{"compound": "Sr2Ag3Al", "space_group": "Cm", "method": "DFT-r2SCAN", "L*": 84, "a* coordinate in CIELAB color space": -4, "yellowness (b*)": 5, "C* (CIELAB color)": 6}
{"compound": "MnTh2N3", "space_group": "Immm", "method": "DFT-r2SCAN", "Th quadrupolar coupling constant CQ (absolute value) [MHz]": 501, "highest NQR transition frequency for Th [MHz]": 139}
{"compound": "Cs3SbSe3", "space_group": "P213", "method": "r²SCAN + spin-orbit coupling", "VB spin splitting [meV]": 12, "α (VB spin splitting) [eV Å]": 0.15, "spin-splitting energy ΔE (CB) [meV]": 28}
{"compound": "Y6NiAl2", "space_group": "P-62m", "method": "DFT-r2SCAN", "mean Y Bader volume [Å^3]": 21.0, "mean Ni Bader volume [Å^3]": 33.6, "mean Al Bader volume [Å^3]": 39.9}
{"compound": "NaGdFeH6", "space_group": "F-43m", "method": "DFT-r2SCAN", "Bader partial charge averaged over Na sites [e]": 0.83, "Bader partial charge averaged over Gd sites [e]": 1.88, "Bader partial charge averaged over Fe sites [e]": 0.36, "Bader partial charge averaged over H sites [e]": -0.51}
{"compound": "YHfAg4", "space_group": "P4/mmm", "method": "DFT-r2SCAN", "closest Hf–Ag contact distance [Å]": 2.90, "nearest-neighbour Ag–Ag distance [Å]": 2.91, "closest Y–Ag contact distance [Å]": 3.04}
{"compound": "ScCuGa", "space_group": "P-62m", "method": "DFT-r2SCAN", "closest Cu–Ga contact distance [Å]": 2.52, "closest Sc–Cu contact distance [Å]": 2.74}
{"compound": "Y2CuZn16", "space_group": "R3m", "method": "DFT-r2SCAN", "nearest-neighbour Zn–Zn distance [Å]": 2.52, "closest Cu–Zn contact distance [Å]": 2.55, "closest Y–Cu contact distance [Å]": 3.06, "closest Y–Zn contact distance [Å]": 3.08}
{"compound": "Ni8Sb", "space_group": "I4/mmm", "system": "121Sb Mössbauer parameters", "method": "DFT-r2SCAN", "isomer shift at Sb nuclei (InSb standard) [mm/s]": 3.26, "signed quadrupole coupling constant (QCC) of Sb [mm/s]": 0.29, "main component Vzz of the EFG tensor at Sb [×10²¹ V/m²]": -0.66, "asymmetry parameter of the electric field gradient at Sb": 0.00}
{"compound": "HfTiNbAu", "space_group": "P4mm", "method": "DFT-r2SCAN", "real permittivity ε′ at 633 nm": -4.6, "imaginary part of the dielectric function at 633 nm": 20}
{"compound": "BaCuScTeS2", "space_group": "Cmcm", "method": "DFT-HSE06", "calculated energy band gap [eV]": 1.0}
{"compound": "Pt3Bi4", "space_group": "C2/m", "method": "DFT-r2SCAN", "C46 [GPa]": 4.5}